Computed values

| compound | symmetry | theory | remark | energy of mixing from Fe3W and Ni3W in the Pm-3m structure [meV/atom] |
|---|---|---|---|---|
| FeNi$_2$W | P4/mmm | DFT (PBEsol) | doubtful: the cell and its end members may not have kept one structure | -123.4 |
| Fe$_2$NiW | P4/mmm | WC | doubtful: it includes the strain energy of another functional's geometry | -73.55 |